Computed values

r²SCAN run on La5AgTe4 in I4/m finished: ΔE_f = -1.50 eV per atom
G0W0@r²SCAN run on RbAlH2 in Cmcm, #63 finished: quasi-particle gap from single-shot GW = 2.20 eV
r²SCAN run on U2Re in C2/m, #12 finished: cell volume per atom = 18.5 Å³ per atom
HSE run on CsCuO in Cmcm, #63 finished: calculated bandgap = 2.40 eV